With LAK on r2SCAN geometries, we obtain for a Ga atom (bonded to 4 O; 3.42 Å from the defect) at an O vacancy holding one H (charge +1; as H on metal; the missing O was bonded to 2 In, 1 Ga and 1 Zn; nearest metals In at 2.1 Å, Zn at 2.2 Å, Ga at 2.2 Å, In at 2.8 Å and Ga at 3.3 Å) in a-InGaZnO4 model prepared by cooling at 3 K/ps (remark: such values missed their lab check; a learned potential made the glass; includes a lasting rearrangement of the glass) a C_Q (e²qQ/h) of ⁷¹Ga of 11.7 MHz.

With HSE06 on r2SCAN geometries, we obtain for a Ga atom (bonded to 6 O; to 5 O without the defect; 3.87 Å from the defect) at an O vacancy holding one H (charge +1; as H on metal; the missing O was bonded to 3 Ga; nearest metals Ga at 1.7 Å, Ga at 2.0 Å, Ga at 2.0 Å, Ga at 2.9 Å and Ga at 3.1 Å) in glassy Ga2O3 (remark: such values missed their lab check; a learned potential made the glass) a C_Q (e²qQ/h) of ⁷¹Ga of 27.4 MHz.

With r2SCAN with semicore states, we obtain for a Ga atom (bonded to 5 O at 1.86 to 2.07 Å) in amorphous mixed oxide of indium, gallium and zinc in the atomic proportions 1:3:2 (pristine structure from quench run 2) (remark: such values missed their lab check; a learned potential made the glass) a C_Q (e²qQ/h) of ⁷¹Ga of 12.1 MHz.

Calculations on a Ga atom (bonded to 4 O at 1.79 to 1.89 Å) in amorphous mixed oxide of indium, gallium and zinc in the atomic proportions 5:1:6 (pristine structure from quench run 3) with HSE06 on r2SCAN geometries (remark: such values missed their lab check; a learned potential made the glass) yield a C_Q (e²qQ/h) of ⁷¹Ga of 32.1 MHz.